Pb2Si4CGe5 (P3m1), at 1.5 GPa / rVV10 / density of states within about 0.4 eV of the Fermi level 0.360 states/eV per atom
Mg$_2$HgIn$_2$Ga (Pm) / PBEsol / density of states within about 0.4 eV of the Fermi level 0.385 states/eV per atom
La2Ag3Cu3Al4 (Amm2), -0.8% uniaxial strain along [010] / r2SCAN / density of states within about 0.4 eV of the Fermi level 0.420 states/eV per atom / energy relative to the unstrained cell 0.340 meV/atom / uniaxial stress, positive in tension -0.924 GPa
NiGe2 (Cmce), +2% biaxial strain in the (001) plane / PBEsol / density of states within about 0.4 eV of the Fermi level 0.383 states/eV per atom / mean in-plane stress, positive in tension 4.732 GPa
MgNiCr$_4$O$_8$ (F$\bar{4}$3m), +3.6% (111) biaxial strain, out-of-plane dimension fixed / LDA (remark: doubtful) / density of states within about 0.4 eV of the Fermi level 0.617 states/eV per atom / spin polarisation near the Fermi level 12.60 %
Cd3MnO4 (Pm-3m), -1.5% uniaxial strain along [001] / PBEsol / density of states within about 0.4 eV of the Fermi level 0.071 states/eV per atom / largest spin moment on one atom 4.392 μB / energy relative to the unstrained cell 1.132 meV/atom / uniaxial stress, positive in tension -2.040 GPa
V2HfMoSe8 (Cmmm) / PBEsol / density of states within about 0.4 eV of the Fermi level 0.710 states/eV per atom / spin polarisation near the Fermi level 20.76 % / largest spin moment on one atom 1.092 μB
Sr3NbTi2O9 (P4/mmm), -4.5% biaxial strain in the (001) plane, other dimensions held / PBE (remark: doubtful) / density of states within about 0.4 eV of the Fermi level 0.164 states/eV per atom
WMoIrO9 (P4mm) / LDA (remark: doubtful: the average over energy may be far from the value at the Fermi level itself, and can even change the other way) / density of states within about 0.4 eV of the Fermi level 0.309 states/eV per atom
In (indium metal) (Cmce) / r²SCAN+rVV10 / density of states within about 0.4 eV of the Fermi level 0.258 states/eV per atom
TiPd$_6$Ge$_3$Si$_3$ (P3m1) / r2SCAN (remark: not the ground state) / density of states within about 0.4 eV of the Fermi level 0.458 states/eV per atom / spin polarisation near the Fermi level 15.36 % / largest spin moment on one atom 0.868 μB
Nb$_5$N$_6$ (P6$_3$/mcm), (0001) in-plane biaxial strain of -3% / PBEsol / density of states within about 0.4 eV of the Fermi level 0.308 states/eV per atom / energy relative to the unstrained cell 39.72 meV/atom / mean in-plane stress, positive in tension -20.18 GPa
Hg-1223 (HgBa$_2$Ca$_2$Cu$_3$O$_8$), (100) in-plane biaxial strain of -1.5% / PBE / density of states within about 0.4 eV of the Fermi level 0.152 states/eV per atom
LiNbS$_2$ (P$\bar{6}$m2), (0001) in-plane biaxial strain of -1% / LAK / density of states within about 0.4 eV of the Fermi level 0.308 states/eV per atom
Ta$_4$WVC$_6$ (P3m1) / PBEsol / density of states within about 0.4 eV of the Fermi level 0.379 states/eV per atom
BiTaC2 (P3m1) / LDA / density of states within about 0.4 eV of the Fermi level 0.346 states/eV per atom
orthorhombic LaBCO / PBEsol (remark: doubtful) / density of states within about 0.4 eV of the Fermi level 0.363 states/eV per atom
CdO (cadmium monoxide) (Fm$\bar{3}$m) / PBE+D3 (remark: doubtful) / density of states within about 0.4 eV of the Fermi level 0.045 states/eV per atom
δ3-molybdenum mononitride, ε_[0001] = +1%, uniaxial / PBE / density of states within about 0.4 eV of the Fermi level 0.419 states/eV per atom / energy relative to the unstrained cell 1.752 meV/atom / uniaxial stress, positive in tension 5.981 GPa
Pb2Si6CGe7 (P3m1), at 1.5 GPa / vdW-DF-cx / density of states within about 0.4 eV of the Fermi level 0.207 states/eV per atom
BiPd (Cmc21) / PW91 / density of states within about 0.4 eV of the Fermi level 0.471 states/eV per atom
MgZn2-type ZrOs$_2$, at 4.5 GPa / PBE / density of states within about 0.4 eV of the Fermi level 0.902 states/eV per atom
SrLa2Cu2O6 (I4/mmm) / revTPSS / density of states within about 0.4 eV of the Fermi level 0.159 states/eV per atom
SnZnO$_2$ (P4mm), at 0.5 GPa / r²SCAN+D3(BJ) / density of states within about 0.4 eV of the Fermi level 0.136 states/eV per atom